Computed values

Si2H6 adsorbed on Mo(110) precovered with 2.9 (CH3)3CN per nm², 1.75 nm² cell by rev-vdW-DF2 (remark: it may split as it lands) → net Bader charge on the adsorbate 0.00 e, work function change on adsorption 0.09 eV, highest harmonic wavenumber of the adsorbate 2161 cm-1
further H atom added to Ru(0001) with an existing H coverage of 10.1 atoms nm⁻², slab cell with a surface area of 1.59 nm² by rev-vdW-DF2 (remark: the search may have missed a lower arrangement of the layer) → net Bader charge on the adsorbate -0.24 e, work function change on adsorption 0.00 eV, highest harmonic wavenumber of the adsorbate 1140 cm-1